[MACE-MPA-0 (machine-learned potential)] YCo2BGe in No. 107, (100)-oriented surface, 7.4 Å film: surface energy per unit area = 1.79 J/m2
[PET-OMAD-S (machine-learned potential)] MgPt6Sn in P4/mmm, neutral Mg vacancy, 32-atom cell, from the pure elements: energy of formation = 3.37 eV
[r2SCAN meta-GGA] Zr5TiC6 in C2/m, (100) surface, 13.8 Å film: density of electronic states g(E) within roughly 0.2 eV on either side of the Fermi level = 0.126 states/eV per atom
[r2SCAN meta-GGA] BaHg2 in No. 74, mercury-site zinc, 1 in 16: substitution energy E_sub = 0.58 eV
[DFT (PBEsol)] Ca5As4P4 in No. 12, arsenic-site sulfur, 1 in 8: calculated electronic gap between occupied and empty levels = 0.000 eV
[DFT-LDA] RbSrSb in No. 129, (100)-oriented surface, 11.2 Å film: E_vac − E_VBM = 3.24 eV
[DFT (PBEsol)] Sc3Ni8In in No. 160, neutral antisite nickel on the scandium sublattice (next to 12 Ni and 4 Sc), 36-atom cell (remark: doubtful: it relaxed to a cell whose proportions differ from the given one's by over 8%): density of electronic states g(E) within roughly 0.4 eV on either side of the Fermi level = 0.854 states/eV per atom
[r2SCAN meta-GGA] Cs2VF2Br4 in I4/mmm: ΔE_f = -2.19 eV atom⁻¹
[optB86b-vdW] Na3PoF in No. 221, neutral fluorine monovacancy, 40-atom cell (remark: doubtful: the moment doesn't fit the electron count, so bands are partly filled on this k-mesh): total magnetization of the cell = 0.749 μ_B, maximum atom-resolved spin moment = 0.012 μ_B
[r2SCAN meta-GGA] Sr6IrRh in No. 38, neutral strontium monovacancy (site 2 of 4), 24-atom cell: mean radial displacement of the defect's first coordination shell (positive outward) = 0.234 Å, largest displacement of a host atom = 0.257 Å
[DFT (PBEsol)] Ba2SrReO6 in No. 148, neutral barium monovacancy, 30-atom cell: density of electronic states g(E) within roughly 0.4 eV on either side of the Fermi level = 0.325 states/eV per atom, total magnetization of the cell = 0.000 μ_B, maximum atom-resolved spin moment = 0.000 μ_B
[PBEsol+D3] In4S2Se3Te, neutral selenium monovacancy (site 2 of 3) in a sheet, 20-atom cell: calculated largest E_g near the Fermi energy = 0.540 eV, calculated electronic gap between occupied and empty levels = 0.540 eV
[r2SCAN meta-GGA] InAl9Sb10 in No. 1, aluminum-site magnesium (site 9 of 9), 1 in 18: substitution energy E_sub = 0.39 eV
[DFT (PBEsol)] B2 ScIr in No. 221, (110)-oriented surface, 11.3 Å film: workfunction = 4.26 eV
[DFT (PBEsol)] Sc5Ru4Ga in No. 123, (110)-oriented surface, 9.1 Å film: calculated energy band gap = 0.00 eV
[PET-OMAD-S (machine-learned potential)] Ta3Mo in No. 74, (110)-oriented surface, 7.9 Å film: surface energy per unit area = 2.92 J/m2
[DFT (PBEsol)] MgZnO2 in No. 21, neutral magnesium monovacancy (site 2 of 2), 24-atom cell, from the pure elements: energy of formation = 8.11 eV
[PBEsol+DMFT] MnGaSi in No. 139, (101)-oriented surface, 8.7 Å film: largest long-lived d-shell local moment in the paramagnetic state = 3.438 μ_B, instantaneous d-shell moment (maximum over sites) = 3.599 μ_B
[DFT (PBEsol)] NiAu2, (001) thin film, about 13 Å thick, with Pd for the outermost Au: workfunction = 4.83 eV
[r²SCAN+rVV10] BaMnP2O7 in No. 2: calculated largest E_g near the Fermi energy = 3.235 eV, calculated electronic gap between occupied and empty levels = 3.235 eV
[HISS] Ti8CO4 in P-4m2, neutral Ti interstitial, 26-atom cell: density of electronic states g(E) within roughly 0.4 eV on either side of the Fermi level = 0.344 states/eV per atom
[HSE03] orthorhombic Pt3Si, silicon-site antimony, 1 in 8: density of electronic states g(E) within roughly 0.4 eV on either side of the Fermi level = 0.247 states/eV per atom
[HISS] La2AsTe in R3m: density of electronic states g(E) within roughly 0.4 eV on either side of the Fermi level = 0.447 states/eV per atom
[vdW-DF2] HfTeSe4 in P2/m (remark: doubtful): directional harmonic mean hole mass ⟨1/m_h*⟩⁻¹ = 0.270 mₑ
[HSE06 hybrid DFT] Sc3Mo4 in No. 139, (100)-oriented surface, 7.9 Å film: calculated energy band gap = 0.00 eV
[r2SCAN meta-GGA] InGa4P3NSb in Cm: ρ_calc = 5.042 g/cm³, mean nearest-neighbour distance = 2.260 Å, unit-cell parameter a = 20.42 Å, unit-cell edge length b = 3.791 Å, c-axis lattice parameter = 5.486 Å, β (conventional cell) = 105.1 deg
[HSE06 hybrid DFT] AlGaSbAs in No. 65: Ga–neighbour distance averaged over the 4 closest atoms = 2.584 Å
[DFT (PBEsol)] W2RuCuAl4 in Pmm2, neutral Al vacancy (next to 6 Al, 2 Ru and 4 W), 32-atom cell: density of electronic states g(E) within roughly 0.4 eV on either side of the Fermi level = 0.508 states/eV per atom
[PET-OMat-S (machine-learned potential)] Cd3SSe2 in No. 156, cadmium-site gallium (site 3 of 6), 1 in 18: substitution energy E_sub = 0.37 eV
[HSE06 hybrid DFT] V6Mo in No. 12, (100)-oriented surface, 13.3 Å film: density of electronic states g(E) within roughly 0.2 eV on either side of the Fermi level = 0.902 states/eV per atom
[r2SCAN meta-GGA] La3Zn2 in No. 139, lanthanum-site yttrium (13-fold site), 1 in 15: substitution energy E_sub = -0.02 eV
[HISS+SOC] TaTe4 (tantalum tetratelluride) in No. 15, tantalum-site scandium, 1 in 6: calculated electronic gap between occupied and empty levels = 0.000 eV